First-principles data

crystal	space group	system	theory	result
monoclinic MgS3Zn2	Cc	+5.4% shear strain between [001] and [010]	GGA-PBEsol	directionally averaged hole effective mass (harmonic mean) 0.445 mₑ
monoclinic CoNiS4Si	Cm	-	GGA-PBEsol	formation energy per atom -0.53 eV per atom